DFT results

ωB97M-V/SMD//B3LYP-D4 predicts that the intermediate formed during Ta–O scission of the Ta2O5 model cluster TaO(OH)2-OTaO(OH)2 by aqueous HF (1 further explicit water, etchant at 1 mol/L, a path on which the metal first binds the new group; at this point: with the bond whole and a new group other than water on the metal) has a bond order (Wiberg) of the Ta–O linkage to the departing fragment of 0.72, an IAO-derived charge of the tantalum center of 2.03 e, an IAO-derived partial atomic charge on the O being displaced of -0.82 e and a Ta–F Wiberg index for the newly created bond of 0.63.